DFT results

According to r2SCAN+rVV10, the reaction N-H* + Ru(EtCp)(dmpd) → N-Ru(EtCp)* + Hdmpd (first ligand exchange; dmpd = 2,4-dimethylpentadienyl) on β-Si3N4(0001) substrate with reactive-site densities of 6.0 NH2/nm² and 6.0 NH/nm² (surface cell area 1.50 nm²) has a length of the new Ru-N bond in the product of 1.94 Å.